Calculations on Ba3P (P63/mcm) (at 6 GPa) with r²SCAN+SOC yield a V/N of 33.6 Å³/atom.